Relaxed structures from a DFT study of these cases:
- tris(dimethylamino)silane adsorbed on a full inhibitor layer of butanethiol (bound by BuSH → C4H9S* + ½ H2; 6.1 per nm²) on bare Cu(111)
- the reaction SiH(NMe2)3 → Si(NMe2)3* + H* (SiH(NMe2)3 = tris(dimethylamino)silane) at a full inhibitor layer of butanethiol (bound by BuSH → C4H9S* + ½ H2; 6.1 per nm²) on bare Cu(111)
- the reaction [C4H9S]* + SiH(NMe2)3 → NMe2* + [C4H9S]SiH(NMe2)2 (SiH(NMe2)3 = tris(dimethylamino)silane) at a full inhibitor layer of butanethiol (bound by BuSH → C4H9S* + ½ H2; 6.1 per nm²) on bare Cu(111)
- tris(dimethylamino)silane adsorbed on a full inhibitor layer of butanethiol (bound by BuSH → C4H9S* + ½ H2; 6.1 per nm²), less one molecule per cell, on bare Cu(111)
- the reaction [C4H9S]* + SiH(NMe2)3 → NMe2* + [C4H9S]SiH(NMe2)2 (SiH(NMe2)3 = tris(dimethylamino)silane) at a full inhibitor layer of butanethiol (bound by BuSH → C4H9S* + ½ H2; 6.1 per nm²), less one molecule per cell, on bare Cu(111)
- the reaction SiH(NMe2)3 → Si(NMe2)3* + H* (SiH(NMe2)3 = tris(dimethylamino)silane) at a full inhibitor layer of butanethiol (bound by BuSH → C4H9S* + ½ H2; 6.1 per nm²), less one molecule per cell, on bare Cu(111)

They can include metastable forms and reference structures, such as a clean host or a free molecule. Learned potentials proposed many of the starting structures, and made any amorphous part.

A slab (C42Cu108H100N3S9Si), relaxed in r2SCAN+rVV10 with the first 54 atoms held:
263
Lattice="13.0813 0 0 -6.5407 11.3288 0 0 0 35" pbc="T T F"
Cu 2.907 0 6
Cu 7.267 0 6
Cu 11.628 0 6
Cu 0.727 1.259 6
Cu 5.087 1.259 6
Cu 9.448 1.259 6
Cu -1.454 2.518 6
Cu 2.907 2.518 6
Cu 7.267 2.518 6
Cu 0.727 3.776 6
Cu 5.087 3.776 6
Cu 9.448 3.776 6
Cu -1.454 5.035 6
Cu 2.907 5.035 6
Cu 7.267 5.035 6
Cu -3.634 6.294 6
Cu 0.727 6.294 6
Cu 5.087 6.294 6
Cu -1.454 7.553 6
Cu 2.907 7.553 6
Cu 7.267 7.553 6
Cu -3.634 8.811 6
Cu 0.727 8.811 6
Cu 5.087 8.811 6
Cu -5.814 10.07 6
Cu -1.453 10.07 6
Cu 2.907 10.07 6
Cu 1.454 0 8.055
Cu 5.814 0 8.055
Cu 10.174 0 8.055
Cu -0.727 1.259 8.055
Cu 3.634 1.259 8.055
Cu 7.994 1.259 8.055
Cu 1.454 2.518 8.055
Cu 5.814 2.518 8.055
Cu 10.174 2.518 8.055
Cu -0.727 3.776 8.055
Cu 3.634 3.776 8.055
Cu 7.994 3.776 8.055
Cu -2.907 5.035 8.055
Cu 1.454 5.035 8.055
Cu 5.814 5.035 8.055
Cu -0.727 6.294 8.055
Cu 3.634 6.294 8.055
Cu 7.994 6.294 8.055
Cu -2.907 7.553 8.055
Cu 1.454 7.553 8.055
Cu 5.814 7.553 8.055
Cu -5.087 8.811 8.055
Cu -0.727 8.811 8.055
Cu 3.634 8.811 8.055
Cu -2.907 10.07 8.055
Cu 1.454 10.07 8.055
Cu 5.814 10.07 8.055
Cu 2.166 1.249 10.135
Cu 6.525 1.25 10.132
Cu 10.887 1.248 10.132
Cu -0.004 2.514 10.092
Cu 4.357 2.518 10.095
Cu 8.717 2.517 10.092
Cu 2.179 3.757 10.094
Cu 6.538 3.757 10.095
Cu 10.9 3.757 10.092
Cu -0.014 5.025 10.131
Cu 4.347 5.026 10.134
Cu 8.707 5.026 10.132
Cu -2.184 6.294 10.093
Cu 2.176 6.292 10.092
Cu 6.537 6.293 10.092
Cu -0.002 7.533 10.095
Cu 4.357 7.534 10.094
Cu 8.719 7.534 10.096
Cu -2.196 8.802 10.133
Cu 2.164 8.801 10.133
Cu 6.526 8.802 10.135
Cu -4.365 10.068 10.096
Cu -0.005 10.069 10.091
Cu 4.356 10.068 10.092
Cu -2.183 11.31 10.094
Cu 2.178 11.31 10.092
Cu 6.539 11.309 10.097
Cu 0.732 1.25 12.149
Cu 5.092 1.254 12.148
Cu 9.452 1.253 12.144
Cu -1.447 2.557 12.142
Cu 2.915 2.559 12.149
Cu 7.275 2.558 12.145
Cu 0.734 3.719 12.141
Cu 9.455 3.721 12.143
Cu -1.448 5.028 12.143
Cu 2.914 5.029 12.144
Cu 7.274 5.03 12.144
Cu -3.625 6.334 12.147
Cu 0.735 6.332 12.145
Cu 5.095 6.336 12.146
Cu -1.444 7.498 12.148
Cu 2.912 7.499 12.145
Cu 7.274 7.5 12.147
Cu 0.726 8.804 12.147
Cu 5.092 8.805 12.146
Cu -1.444 10.113 12.142
Cu 2.912 10.109 12.143
Cu -3.628 11.272 12.146
Cu 0.734 11.273 12.142
Cu 5.092 11.272 12.145
Cu 5.096 3.724 12.151
Cu -3.625 8.804 12.151
Cu -5.808 10.106 12.152
S 3.569 1.249 13.916
S 7.923 1.243 13.911
S 12.29 1.244 13.914
S 1.397 5.021 13.912
S 5.76 5.029 13.918
S 10.112 5.018 13.913
S -0.816 8.802 13.92
S 3.572 8.806 13.914
S 7.955 8.799 13.924
H 9.723 0.357 15.242
H 5.375 2.12 15.25
H -1.175 4.098 15.231
H 7.54 4.098 15.246
H 3.229 4.184 15.233
H -1.153 5.868 15.244
H 0.989 7.863 15.206
H 1.012 9.632 15.247
H 5.38 9.678 15.243
H 0.979 0.313 15.256
H 5.326 0.35 15.295
H 1.004 2.084 15.278
H 9.699 2.126 15.271
C -1.797 4.99 15.344
C 2.563 5.043 15.348
H 7.577 5.868 15.258
H 3.163 5.952 15.252
H -3.343 7.93 15.288
H 5.356 7.908 15.259
C 0.368 8.753 15.34
H -3.375 9.7 15.31
C 0.358 1.206 15.365
C 9.077 1.231 15.356
C 4.717 1.254 15.369
C 6.925 4.996 15.357
C -3.993 8.802 15.391
C 4.735 8.803 15.354
C 8.284 1.2 16.649
H 3.274 2.205 16.636
C -2.575 4.991 16.646
C 1.779 5.002 16.646
C 3.945 8.825 16.649
H 7.649 0.305 16.667
H 11.972 0.331 16.664
H 3.231 0.457 16.698
C -0.446 1.205 16.651
C 3.913 1.314 16.654
H -1.105 2.081 16.666
H 7.599 2.055 16.675
H 1.175 4.087 16.676
H 5.464 4.144 16.677
H 9.831 4.127 16.667
C 6.144 5.004 16.657
H 1.065 5.833 16.663
H -3.22 5.877 16.683
H 5.503 5.894 16.691
H -1.073 7.873 16.666
H 7.627 7.885 16.664
H 3.265 7.965 16.673
C -0.39 8.731 16.653
C -4.806 8.769 16.672
H -5.48 9.633 16.696
H -1.026 9.622 16.727
H 3.302 9.714 16.667
H 9.877 0.38 17.842
H 5.497 2.167 17.84
H -1.019 4.086 17.828
H 3.395 4.243 17.847
H -0.999 5.832 17.845
H 7.737 5.825 17.848
H 3.274 5.984 17.845
H 1.181 7.779 17.773
H 1.219 9.523 17.844
H 1.076 0.32 17.896
C 0.429 1.205 17.901
C 9.177 1.221 17.886
C 4.782 1.339 17.908
H 1.105 2.067 17.869
H 9.797 2.124 17.871
H 7.677 4.079 17.853
C -1.67 4.966 17.873
C 7.046 4.975 17.887
C 2.675 5.067 17.879
H -3.254 7.906 17.893
H 5.48 7.924 17.858
C 0.54 8.663 17.86
C -3.947 8.754 17.935
C 4.835 8.809 17.888
H 5.513 9.669 17.858
H 5.387 0.425 17.953
H -3.317 9.651 17.965
H 7.777 0.246 19.222
C -0.388 1.239 19.187
C 8.38 1.157 19.182
C 3.95 1.472 19.175
H -1.041 2.116 19.214
H 3.364 2.396 19.167
H 1.297 4.095 19.248
H 9.975 4.093 19.249
C -2.453 4.967 19.179
C 1.887 5.014 19.182
C 6.265 5.006 19.194
H -0.899 7.775 19.221
H 7.658 7.78 19.196
C -0.216 8.629 19.179
C -4.788 8.67 19.205
C 4.043 8.825 19.189
H 12.055 0.355 19.274
H 3.249 0.639 19.267
H 7.696 2.006 19.269
H 5.599 4.142 19.277
H -3.087 5.855 19.253
H 1.191 5.854 19.257
H 5.643 5.904 19.26
H 3.379 7.958 19.258
H -5.448 9.539 19.297
H -0.821 9.529 19.31
H 3.417 9.72 19.259
H -1.787 4.959 20.045
H 0.461 8.559 20.035
H 9.035 1.163 20.057
H 0.255 1.277 20.069
H 4.569 1.477 20.075
H 2.549 5.049 20.05
H 6.933 4.998 20.058
H -4.162 8.632 20.098
H 4.705 8.811 20.058
H -2.452 10.188 20.726
H 1.998 0.063 21.206
H 6.259 0.071 21.182
H -3.228 6.736 21.527
H -1.59 7.388 21.709
H 1.089 10.393 21.664
C 0.187 10.9 22.032
H 2.137 1.588 22.094
C 2.098 0.495 22.203
C -2.54 7.232 22.226
Si -2.386 9.987 22.198
H 7.96 7.955 22.612
N -0.733 9.96 22.633
H 7.049 0.347 22.743
N -3.073 8.494 22.695
H 1.184 0.251 22.766
N -3.249 11.32 22.844
H -2.362 6.538 23.058
C -4.375 8.368 23.309
H 0.694 8.605 23.381
H -4.729 9.342 23.648
C -0.161 9.205 23.723
H -0.907 8.531 24.145
C 3.495 0.485 24.186
H 3.532 1.582 24.195
H -4.336 7.699 24.179
H 0.204 9.86 24.528
H 4.443 0.114 24.582
H 2.694 0.178 24.875

A slab (C42Cu108H100N3S9Si), relaxed in r2SCAN+rVV10 with the first 54 atoms held:
263
Lattice="13.0813 0 0 -6.5407 11.3288 0 0 0 35" pbc="T T F"
Cu 2.907 0 6
Cu 7.267 0 6
Cu 11.628 0 6
Cu 0.727 1.259 6
Cu 5.087 1.259 6
Cu 9.448 1.259 6
Cu -1.454 2.518 6
Cu 2.907 2.518 6
Cu 7.267 2.518 6
Cu 0.727 3.776 6
Cu 5.087 3.776 6
Cu 9.448 3.776 6
Cu -1.454 5.035 6
Cu 2.907 5.035 6
Cu 7.267 5.035 6
Cu -3.634 6.294 6
Cu 0.727 6.294 6
Cu 5.087 6.294 6
Cu -1.454 7.553 6
Cu 2.907 7.553 6
Cu 7.267 7.553 6
Cu -3.634 8.811 6
Cu 0.727 8.811 6
Cu 5.087 8.811 6
Cu -5.814 10.07 6
Cu -1.453 10.07 6
Cu 2.907 10.07 6
Cu 1.454 0 8.055
Cu 5.814 0 8.055
Cu 10.174 0 8.055
Cu -0.727 1.259 8.055
Cu 3.634 1.259 8.055
Cu 7.994 1.259 8.055
Cu 1.454 2.518 8.055
Cu 5.814 2.518 8.055
Cu 10.174 2.518 8.055
Cu -0.727 3.776 8.055
Cu 3.634 3.776 8.055
Cu 7.994 3.776 8.055
Cu -2.907 5.035 8.055
Cu 1.454 5.035 8.055
Cu 5.814 5.035 8.055
Cu -0.727 6.294 8.055
Cu 3.634 6.294 8.055
Cu 7.994 6.294 8.055
Cu -2.907 7.553 8.055
Cu 1.454 7.553 8.055
Cu 5.814 7.553 8.055
Cu -5.087 8.811 8.055
Cu -0.727 8.811 8.055
Cu 3.634 8.811 8.055
Cu -2.907 10.07 8.055
Cu 1.454 10.07 8.055
Cu 5.814 10.07 8.055
Cu 2.173 1.247 10.13
Cu 6.521 1.254 10.132
Cu 10.886 1.259 10.116
Cu -0.001 2.51 10.112
Cu 4.361 2.52 10.086
Cu 8.711 2.512 10.075
Cu 2.178 3.758 10.093
Cu 6.541 3.762 10.092
Cu 10.913 3.753 10.11
Cu -0.006 5.024 10.129
Cu 4.343 5.029 10.131
Cu 8.709 5.035 10.117
Cu -2.179 6.289 10.117
Cu 2.181 6.297 10.085
Cu 6.531 6.288 10.074
Cu -0.002 7.532 10.093
Cu 4.361 7.537 10.092
Cu 8.732 7.528 10.113
Cu -2.185 8.8 10.125
Cu 2.163 8.805 10.13
Cu 6.528 8.81 10.113
Cu -4.36 10.063 10.111
Cu 0.001 10.075 10.081
Cu 4.35 10.064 10.072
Cu -2.182 11.309 10.096
Cu 2.182 11.314 10.092
Cu 6.552 11.305 10.113
Cu 9.44 1.271 12.142
Cu 2.932 2.579 12.134
Cu 7.263 2.575 12.147
Cu 0.748 3.719 12.147
Cu 5.093 3.744 12.134
Cu 9.43 3.74 12.083
Cu 2.903 5.046 12.148
Cu 7.266 5.05 12.137
Cu 5.082 6.349 12.149
Cu 0.755 6.355 12.136
Cu 2.912 7.529 12.139
Cu 7.246 7.517 12.085
Cu -3.578 8.79 12.147
Cu 0.715 8.821 12.142
Cu 5.085 8.825 12.129
Cu -1.419 10.126 12.135
Cu 0.734 11.296 12.13
Cu 5.063 11.293 12.08
Cu 0.772 1.236 12.16
Cu 5.077 1.266 12.155
Cu 11.626 2.515 12.202
Cu -1.406 5.013 12.156
Cu -3.631 6.296 12.204
Cu -1.422 7.499 12.16
Cu 2.902 10.121 12.151
Cu 7.267 10.069 12.2
Cu -3.611 11.266 12.151
S -0.614 1.278 13.942
S 3.462 1.31 13.925
S 7.908 1.298 13.912
S -2.789 5.047 13.939
S 1.331 5.108 13.925
S 5.76 5.066 13.912
S -4.952 8.821 13.926
S 3.608 8.855 13.92
S -0.957 8.875 13.951
H 0.965 9.859 15.043
H 3.118 6.2 15.124
H 5.478 9.826 15.111
H 5.325 2.24 15.153
H 9.676 2.345 15.18
H 7.521 6.094 15.204
H 0.968 8.093 15.177
H 5.213 0.483 15.35
H 9.734 0.574 15.3
C 9.075 1.445 15.342
H 1.107 2.296 15.281
H 7.606 4.323 15.27
H 3.196 4.439 15.293
C 6.933 5.182 15.342
C 2.527 5.302 15.327
H -0.991 5.916 15.284
H 5.434 8.056 15.268
C 0.344 8.987 15.265
C 4.83 8.968 15.311
H -3.279 9.886 15.294
C 4.639 1.414 15.352
C 0.03 2.181 15.425
H -0.432 3.171 15.408
C -2.073 5.874 15.435
H -2.461 6.895 15.433
C -4.34 9.677 15.453
H -4.882 10.625 15.507
C 8.275 1.504 16.631
C 3.863 1.609 16.644
H 7.624 2.387 16.612
H 3.325 2.564 16.599
H -2.059 4.092 16.633
C 6.14 5.192 16.636
C 1.774 5.392 16.642
H 5.457 6.05 16.634
H 1.107 6.262 16.62
H -4.005 7.878 16.576
C -0.314 9.089 16.63
C 4.074 9.101 16.618
H 3.506 10.039 16.611
H 0.171 0.425 16.651
H 7.604 0.638 16.683
H 3.096 0.831 16.733
H 11.7 1.234 16.735
C -0.302 1.413 16.69
H 5.503 4.3 16.676
H 9.54 5.02 16.743
C -2.452 5.114 16.692
H 3.33 8.3 16.683
H 7.445 8.503 16.69
C -4.584 8.804 16.67
H -0.939 9.99 16.668
H 1.128 4.515 16.751
H -0.993 8.241 16.772
H 1.378 9.968 17.637
H 1.329 8.224 17.713
H 5.54 2.338 17.79
H 9.81 2.422 17.829
H 3.395 4.636 17.834
C 2.706 5.487 17.847
H 7.671 6.129 17.823
H 3.336 6.379 17.753
H 5.533 8.109 17.84
C 0.7 9.119 17.77
C 4.977 9.054 17.845
H 5.728 9.85 17.778
H 5.271 0.617 17.935
H 9.821 0.67 17.866
C 9.158 1.542 17.873
C 4.753 1.582 17.884
H 1.233 2.292 17.918
H 7.698 4.378 17.875
C 7.026 5.245 17.877
H -0.846 5.858 17.921
C 0.147 2.143 17.953
H -0.297 3.145 17.966
C -1.939 5.787 17.964
H -2.308 6.819 17.999
C -4.235 9.493 17.988
H -3.166 9.739 18.008
H -4.768 10.45 18.046
C 0.036 9.192 19.135
H 0.196 0.393 19.238
H 7.715 0.672 19.238
C -0.233 1.399 19.226
C 8.353 1.557 19.166
C 3.965 1.808 19.168
H 7.703 2.435 19.218
H 3.488 2.793 19.171
H -1.996 4.021 19.23
C -2.36 5.052 19.231
C 6.228 5.268 19.175
C 1.957 5.522 19.174
H 5.564 6.136 19.213
H 1.291 6.388 19.231
H -4.054 7.683 19.176
H 7.418 8.4 19.204
C -4.595 8.634 19.196
C 4.204 9.181 19.152
H -0.562 10.102 19.239
H 3.657 10.127 19.198
H 3.176 1.058 19.272
H 11.763 1.291 19.308
H 5.604 4.374 19.269
H 1.342 4.626 19.3
H 9.631 5.014 19.318
H -0.639 8.345 19.287
H 3.472 8.375 19.255
H 0.769 9.182 19.946
H 9.003 1.573 20.044
H 6.885 5.312 20.046
H 2.648 5.577 20.019
H 4.872 9.141 20.016
H 4.603 1.736 20.052
H 0.121 1.922 20.118
H -1.969 5.541 20.125
H -4.352 9.134 20.135
H -2.456 10.42 20.646
H 1.884 0.089 21.059
H -2.31 7.944 21.113
H 6.669 1.571 21.527
H -0.731 7.323 21.622
H 0.418 11.165 21.746
C -1.647 7.82 21.972
Si -2.25 10.489 22.117
H -5.839 10.601 22.094
C -4.924 11.209 22.097
C 6.567 0.733 22.232
H 4.612 2.569 22.521
N 5.189 0.533 22.628
H 1.372 0.841 22.578
N -1.346 9.105 22.565
H -2.142 7.144 22.684
N -3.842 10.518 22.76
H 7.205 0.955 23.099
C 4.591 1.712 23.213
H 0.54 8.624 23.371
H 3.553 1.517 23.481
C -0.435 9.022 23.684
H 5.127 2.015 24.123
H -0.281 10.01 24.117
C -4.115 10.185 24.14
H -5.017 9.565 24.22
H -0.82 8.358 24.472
H -3.28 9.62 24.56
H -4.272 11.077 24.767

A slab (C38Cu108H91N3S8Si), relaxed in r2SCAN+rVV10 with the first 54 atoms held:
249
Lattice="13.0813 0 0 -6.5407 11.3288 0 0 0 32.5" pbc="T T F"
Cu 2.907 0 6
Cu 7.267 0 6
Cu 11.628 0 6
Cu 0.727 1.259 6
Cu 5.087 1.259 6
Cu 9.448 1.259 6
Cu -1.454 2.518 6
Cu 2.907 2.518 6
Cu 7.267 2.518 6
Cu 0.727 3.776 6
Cu 5.087 3.776 6
Cu 9.448 3.776 6
Cu -1.454 5.035 6
Cu 2.907 5.035 6
Cu 7.267 5.035 6
Cu -3.634 6.294 6
Cu 0.727 6.294 6
Cu 5.087 6.294 6
Cu -1.454 7.553 6
Cu 2.907 7.553 6
Cu 7.267 7.553 6
Cu -3.634 8.811 6
Cu 0.727 8.811 6
Cu 5.087 8.811 6
Cu -5.814 10.07 6
Cu -1.453 10.07 6
Cu 2.907 10.07 6
Cu 1.454 0 8.056
Cu 5.814 0 8.056
Cu 10.174 0 8.056
Cu -0.727 1.259 8.056
Cu 3.634 1.259 8.056
Cu 7.994 1.259 8.056
Cu 1.454 2.518 8.056
Cu 5.814 2.518 8.056
Cu 10.174 2.518 8.056
Cu -0.727 3.776 8.056
Cu 3.634 3.776 8.056
Cu 7.994 3.776 8.056
Cu -2.907 5.035 8.056
Cu 1.454 5.035 8.056
Cu 5.814 5.035 8.056
Cu -0.727 6.294 8.056
Cu 3.634 6.294 8.056
Cu 7.994 6.294 8.056
Cu -2.907 7.553 8.056
Cu 1.454 7.553 8.056
Cu 5.814 7.553 8.056
Cu -5.087 8.811 8.056
Cu -0.727 8.811 8.056
Cu 3.634 8.811 8.056
Cu -2.907 10.07 8.056
Cu 1.454 10.07 8.056
Cu 5.814 10.07 8.056
Cu 2.171 1.249 10.139
Cu 6.525 1.239 10.134
Cu 10.888 1.249 10.138
Cu -0.013 2.504 10.075
Cu 4.359 2.524 10.113
Cu 8.707 2.503 10.076
Cu 2.185 3.749 10.086
Cu 6.528 3.745 10.104
Cu 10.896 3.759 10.108
Cu -0.041 5.027 10.093
Cu 4.364 5.024 10.102
Cu 8.711 5.032 10.102
Cu -2.194 6.291 10.123
Cu 2.185 6.301 10.085
Cu 6.525 6.301 10.098
Cu -0.013 7.544 10.078
Cu 4.361 7.525 10.114
Cu 8.726 7.523 10.111
Cu -2.192 8.801 10.138
Cu 2.171 8.8 10.139
Cu 6.531 8.807 10.134
Cu -4.36 10.064 10.097
Cu 0.001 10.061 10.1
Cu 4.364 10.067 10.095
Cu -2.18 11.312 10.095
Cu 2.182 11.308 10.097
Cu 6.544 11.313 10.102
Cu 5.085 1.274 12.146
Cu 9.45 1.266 12.146
Cu 9.415 3.737 12.088
Cu 0.742 3.798 12.072
Cu 2.882 5.029 12.083
Cu 7.265 5.026 12.085
Cu 0.742 6.262 12.075
Cu 7.271 7.48 12.14
Cu 5.088 8.784 12.147
Cu -1.448 10.121 12.146
Cu 2.914 10.112 12.141
Cu -3.63 11.275 12.138
Cu 0.735 11.262 12.141
Cu 5.091 11.273 12.149
Cu 0.728 1.296 12.151
Cu -1.445 2.579 12.159
Cu 2.886 2.604 12.185
Cu 7.258 2.566 12.158
Cu 5.098 3.772 12.202
Cu -1.413 5.031 12.185
Cu 5.103 6.29 12.198
Cu 9.448 6.274 12.229
Cu -1.435 7.496 12.154
Cu 2.888 7.452 12.181
Cu -3.624 8.782 12.151
Cu 0.733 8.767 12.156
Cu -5.811 10.125 12.15
S 12.297 1.23 13.913
S 3.568 1.267 13.901
S 7.926 1.264 13.905
S 3.545 8.804 13.895
S 7.921 8.832 13.893
S -0.777 8.866 13.927
S -2.807 5.007 13.986
S 5.162 5.041 14.092
H 0.123 4.299 14.469
H 0.37 6.02 14.616
H 7.285 4.184 14.91
H 7.263 5.956 14.896
C 6.68 5.064 15.148
H -1.843 6.865 15.134
H 0.996 0.287 15.23
H 5.273 2.302 15.23
H 9.645 2.296 15.236
H 2.439 4.783 15.23
C 0.292 5.095 15.206
H 5.367 9.628 15.227
H 0.996 9.837 15.236
H -3.525 9.968 15.242
H 5.395 0.533 15.275
H 9.769 0.528 15.264
H 1.023 2.052 15.275
H 5.282 7.855 15.251
H 1.007 8.074 15.341
H -3.314 8.217 15.294
C 4.696 8.773 15.343
C 0.375 1.177 15.357
C 4.705 1.377 15.356
C 9.077 1.368 15.351
C -4.049 9.016 15.36
C 0.365 8.957 15.385
C -2.122 5.866 15.476
C 1.603 4.853 15.931
C -0.924 5.192 16.12
H -2.959 5.941 16.175
H 1.57 3.921 16.504
H -1.197 4.199 16.497
C 8.288 1.331 16.646
C 6.255 5.07 16.607
H 1.82 5.662 16.636
H 7.588 8.055 16.625
C 3.911 8.829 16.64
C -4.847 8.94 16.646
H 3.277 9.725 16.641
H 12.044 0.264 16.69
H 7.699 0.408 16.687
H 3.286 0.459 16.678
C -0.407 1.16 16.657
C 3.919 1.354 16.653
H -1.095 2.012 16.676
H 3.239 2.212 16.682
H 7.563 2.153 16.658
H 3.231 7.971 16.69
H -1.138 8.192 16.719
C -0.424 9.021 16.68
H -5.521 9.801 16.712
H -1.025 9.937 16.699
H 5.644 4.182 16.808
H 5.596 5.929 16.789
H -0.664 5.796 17.002
H 8.102 4.27 17.38
H 8.021 6.019 17.395
C 7.43 5.114 17.578
H 5.571 0.572 17.79
H 9.926 0.607 17.838
H 1.118 2.105 17.849
H 9.766 2.348 17.836
H -3.323 7.987 17.824
H 5.528 9.666 17.791
H 1.192 0.363 17.866
C 0.493 1.206 17.889
C 4.822 1.366 17.884
C 9.189 1.416 17.874
H 5.388 2.304 17.91
H 5.413 7.926 17.89
H 1.066 8.035 17.876
C 4.812 8.842 17.871
C -3.946 8.887 17.877
C 0.474 8.959 17.912
H -3.249 9.732 17.853
H 1.199 9.779 17.881
H 3.085 4.169 18.381
H 0.529 4.164 18.543
C 6.971 5.086 19.031
H 3.146 5.79 19.082
H 3.527 0.237 19.212
C -0.293 1.19 19.192
C 4.06 1.192 19.19
C 8.409 1.346 19.181
H -0.99 2.031 19.237
H 6.407 4.173 19.244
H 0.603 5.804 19.195
H 6.311 5.931 19.249
H 7.675 8.042 19.24
C -4.728 8.897 19.184
C -0.313 9.013 19.214
C 4.029 8.97 19.17
H 3.462 9.905 19.199
H 12.202 0.272 19.291
H 7.84 0.414 19.25
H 3.32 1.982 19.343
H 7.696 2.171 19.256
C 3.081 4.718 19.331
H -1.004 8.168 19.29
H 3.315 8.151 19.281
H -5.333 9.803 19.275
H -0.907 9.929 19.278
C 0.66 4.736 19.468
H 7.813 5.128 19.726
H 3.987 4.447 19.876
H 4.743 1.207 20.043
H 9.074 1.397 20.046
H -4.061 8.853 20.048
H 4.692 8.956 20.039
H 0.372 1.265 20.056
N 1.907 4.403 20.119
H -0.181 4.512 20.126
H 0.348 8.982 20.083
H 1.892 6.855 20.855
H 5.187 2.785 21.839
Si 2.022 4.222 21.826
H 3.328 1.028 21.897
C 2.124 6.993 21.911
H 2.956 7.706 21.984
H 0.683 3.699 22.221
N 3.165 3.084 22.394
H 4.778 4.415 22.407
H 1.25 7.46 22.392
H 1.744 1.55 22.488
N 2.472 5.728 22.522
C 2.819 1.694 22.605
C 4.577 3.354 22.556
H 3.094 1.373 23.619
H 4.918 3.079 23.564
C 2.788 5.859 23.931
H 3.656 6.513 24.079
H 3.02 4.883 24.358
H 1.951 6.291 24.499
